First-principles data

formula  space group  system  theory  remark  result
Ga2Se5  Pnn2  temperature: 900, bands: hse06, carriers: holes, doping: 19  strained cells' stresses (r2SCAN)  -  longitudinal elastic constant cl (input to AMSET) 46 GPa
YW2O6  Pmc21  -  DFT-r2SCAN  -  computed energy band gap 0.0 eV
CaCo2As2  I4/mmm  -  DFT-PBEsol  -  average phonon-limited current spin polarization -6 %; largest phonon-limited transport spin polarisation along any direction 12 %; magnitude of the mean spin polarization P of the phonon-limited conductivity 6 %; smallest principal value of the phonon-limited resistivity tensor at 300 K 17.04 uOhm cm
Cu2MgTiO4  P2/m  -  r2SCAN+U  without LO-TO splitting  highest-frequency Γ mode without LO–TO splitting 729 cm-1
BeBCN3  P1  -  rev-vdW-DF2  -  crystal density 2.28 g cm⁻³; ΔE vs. competing phases 0 meV atom⁻¹
Co3RhSi8  Pm-3m  -  DFT-r2SCAN  -  cell volume per atom 13 A^3/atom
WRe2Si  Fm-3m  -  DFT-HSE06  -  computed energy band gap 0.0 eV
YGaGe  Cmcm  -  DFT-r2SCAN  -  shear modulus μ 45 GPa; Young's modulus 114 GPa